DFT results

PbZrBa2O6 in Fm-3m, No. 225, neutral lead on the barium site (Pb_Ba), relative to the pure elements, supercell of 40 atoms by r2SCAN (remark: doubtful: it includes the strain energy of another functional's geometry) => E_form 4.58 eV
MoW2VS8 in Pmm2 by PBE => density of states within about 0.4 eV of the Fermi energy 0.231 states/eV per atom